Nb4TiN5 (space group #139), under biaxial strain of +1% in the (100) plane; DFT-PBE; strain energy: 3.313 meV per atom; avg. in-plane stress (+ = tension): 4.799 GPa
GaIn2AsSb2 (space group #156); DFT-PBE; C44: 20.98 GPa; Poisson's ratio ν_H in the Hill approximation: 0.271; hardness (Vickers, empirical estimate): 3.441 GPa; polycrystalline longitudinal elastic wave velocity v_l: 3.689 km s⁻¹; transverse wave speed c_T in a polycrystalline solid: 2.066 km s⁻¹; elastic Debye temperature θ_D: 215.6 K
MnB2 (space group P6/mmm), -3.6% biaxial strain in the (11-20) plane; optB88-vdW (remark: not the ground state); net magnetization: 0.55 μB per atom [experiment: unstrained MnB2 (AlB2 type, P6/mmm): saturation moment per atom = 0.0833 μB (bulk magnetic measurements)]
Li3GeC2 (space group Imm2); PET-MAD-S 1.6 (machine-learned potential); cell volume per atom: 15.3 A^3/atom
GaAl2N3 (space group #156), under biaxial strain of -1% in the (11-20) plane; PET-OMat-S (machine-learned potential); strain energy: 2.953 meV per atom; avg. in-plane stress (+ = tension): -4.301 GPa
TiMoRe2 (space group #225), under biaxial strain of -3% in the (110) plane; DFT-PBEsol; average DOS within approximately ±0.2 eV of the Fermi level: 0.389 states/eV per atom; mean carrier speed at the Fermi energy: 4.194 10⁵ m/s; strain energy: 48.85 meV per atom; avg. in-plane stress (+ = tension): -18.30 GPa
WOS (space group #65), +1% [100] uniaxial strain; LAK; average DOS within approximately ±0.2 eV of the Fermi level: 0.319 states/eV per atom
B2NSb (space group #187); DFT (LDA); cell volume per atom: 14.3 A^3/atom
WNbAl6 (space group #12); PET-OMat-S (machine-learned potential); G_VRH: 87.15 GPa; E_VRH: 214.7 GPa
HfWO5 (space group I4mm), at 2.5 GPa; DFT-PBE; lattice parameter a: 5.308 Å; lattice constant c: 9.539 Å; mass per unit volume: 5.465 g/cm^3; average distance from each atom to its closest neighbor: 1.869 Å; shortest O–neighbor distance in the first coordination shell: 1.819 Å; maximum first-shell O–neighbour separation r_max: 2.010 Å
zinc-blende AlAs (space group F-43m); DFT-PBEsol; static dielectric constant: 11.6 [experiment: static permittivity = 10.1 (zincblende, 300 K)]
ZrTi3O8 (space group #115), under biaxial strain of -1.2% in the (110) plane; PET-OMAD-S (machine-learned potential); strain energy: 2.155 meV per atom; avg. in-plane stress (+ = tension): -2.397 GPa